Simulation summary

Nb2Co in I4/mmm
functional: DFT-PBEsol
atomic volume: 15.1 Å³/atom

Cs2Na2Mg4SbAs3 in I4mm, -3.6% biaxial strain in the (001) plane
functional: DFT-r2SCAN
strain component in the direction normal to (001): 2.679 %